Simulation summary

Within DFT (r2SCAN), Na2LiSc6Nb3N12 [Fmm2] is found to have a ΔE_mix vs. Fmm2 LiSc2NbN4 and Fmm2 NaSc2NbN4 of 0.258 meV/atom.